Compound  Symmetry  System  Functional  Remark  Result
an antiparallel bilayer of ZrSe2 midway between AbC AcB and AbC BaC stacking  -  under a vertical pressure of 2 GPa, sites lettered from the bottom, anions in capitals  HSE06-D3(BJ) on r²SCAN+rVV10 geometries  not checked against measurements; sensitive to the layer spacing, which this method didn't relax  energy (enthalpy) relative to AbC AcB stacking 35.35 meV per unit cell
monoclinic hafnia  P21/c  C substitutional on O, on the O site with 3 Hf neighbours at a mean 2.08 Å, net spin 1 μB at charge +5 and 0 μB at charge +4  HISS  it has rearranged away from the named sites; one charge is never the lowest (negative U); one vibration describes it poorly; such values missed their lab check  Huang Rhys factor (charge +5, from the geometry of charge +4) 70; effective phonon energy (charge +5, along the +5/+4 configuration coordinate) 39 meV; Huang Rhys factor (charge +4, from the geometry of charge +5) 71; effective phonon energy (charge +4, along the +5/+4 configuration coordinate) 43 meV
an isolated pair of neutral K and Ga atoms  -  lowest electronic state found, spin-unrestricted  scalar-relativistic MP2  unlike r2SCAN's  net number of unpaired spins (0.3 Å apart) 0.00
OH⁻-induced splitting of Ga(OH)2(H2O)-PH2 (GaP model cluster) at its Ga–P bond under aqueous conditions  -  4 further explicit waters, etchant at 1 mol/L, hydrolysis  ωB97M-V/SMD//B3LYP-D4  this method missed its lab check; the vibrations don't confirm a saddle; includes the metal's uptake of water; the metal may hold too few waters  electronic energy of the first transition state relative to the separated reactants (Ga-O forms and Ga-P breaks) -27.2 kJ/mol
an isolated pair of neutral Ge and Kr atoms  -  lowest electronic state found, classical scattering by the repulsive part of the potential, by centre-of-mass energy  scalar-relativistic r²SCAN  not checked against measurements  momentum-transfer cross section (at 100 eV) 4.32 Å²; momentum-transfer cross section (at 300 eV) 2.58 Å²; momentum-transfer cross section (at 1000 eV) 1.41 Å²; momentum-transfer cross section (at 3000 eV) 0.736 Å²
amorphous Ga-Zn oxide (Ga:Zn = 2:1)  -  Zn atom (bonded to 4 O; 2.79 Å from the defect) at an O vacancy holding two H (charge 0; as two H on metals; the missing O was bonded to 3 Ga; nearest metals Ga at 1.9 Å, Ga at 2.0 Å, Ga at 2.4 Å, Ga at 3.3 Å and Ga at 3.4 Å)  DFT-r2SCAN  not checked against measurements; a learned potential made the glass; with the core hole its sign may differ  initial-state Zn 1s binding-energy shift (relative to its element's mean in the defect-free film) 0.10 eV; initial-state Zn 1s binding-energy shift (relative to the same atom without the defect) -0.09 eV
rutile magnesium fluoride  -  Mo interstitial  DD-RSH-CAM  this charge state isn't settled  distance from the Mo atom to its nearest neighbour, F (charge -1) 2.30 Å
the reaction CH2CC(C)CHCHC* → CH2CCCHCHC* + C* on Ni/Si-terminated NiSi(111)  -  -  RPBE//rev-vdW-DF2  not checked against measurements; the surface itself rearranges  reaction energy (each species adsorbed separately) 0.30 eV
the gas-phase ion-pair formation e⁻ + SiClI2 → SiI2⁺ + Cl⁻ + e⁻  -  -  PBE0-D3(BJ)//ωB97X-D3(BJ)  not checked against measurements  thermochemical threshold energy at 0 K 8.14 eV
SiI + I channel of gas-phase SiI2 dissociation  -  -  r²SCAN-D4//ωB97X-D3(BJ)  not checked against measurements  bond dissociation energy at 0 K 2.85 eV
tungsten mononitride  Pm-3m  Ag interstitial  optB86b-vdW on r²SCAN geometries  not checked against measurements; it pushes an atom of W off its site  solution energy (against bulk Ag) 4.75 eV
monoclinic (P21/c) ZrO2 where Al and Y occupy 3.12% and 3.12% of the cation sites and compensating vacancies occupy 1.56% of the O sites  -  stress-free, one quasi-random Zr30AlYO63 cell  HSE06 on r²SCAN+rVV10 geometries  not checked against measurements  energy relative to the polar Pca21 phase -54.1 meV per formula unit
scandium trialuminide  Pm-3m  freestanding 1.3-nm-thick (110)-oriented thin film, 9 atomic layers, both faces Al-terminated, 300 K, current along [1-10]  RPBE on rescaled r²SCAN geometries  not checked against measurements  ballistic conductance per width (Fermi level shifted by -0.2 eV) 7.02 G₀/nm; ballistic conductance per width (Fermi level shifted by -0.1 eV) 7.94 G₀/nm; ballistic conductance per width (Fermi level shifted by +0.1 eV) 7.17 G₀/nm; ballistic conductance per width (Fermi level shifted by +0.2 eV) 7.41 G₀/nm
rutile TiO2 supercell (8 formula units) with 2 P substituting for Ti and 2 N for O  -  lowest arrangement found, stress-free, space group C2, the ideal rutile cell's axes a ≤ b  DFT (LDA)  not checked against measurements; the rutile cell is partly reconstructed  lattice constant a 4.572 Å; lattice constant b 4.572 Å; lattice constant c 2.965 Å; volume per formula unit 30.81 Å³; largest deviation of a cell angle from 90° 4.0 degrees
vacuum-separated ZrO2 (111) slab containing 3 cation layers and constructed from the monoclinic structure (space group P21/c)  -  with 4 × (O replaced by 2 F) on each face per 49 Å² cell  one-shot HSE06 on r²SCAN+rVV10 orbitals and geometries  this method missed its lab check; the k-mesh can miss a band edge  ionisation energy (from the bulk band edge, mean of both faces) 10.32 eV
Al7BN8  Cm  Mo substitutional on B, an ordered alloy  DFT-r2SCAN  the spin is unsure  local moment on the Mo atom (charge -1, in its PAW sphere) 2.92 μB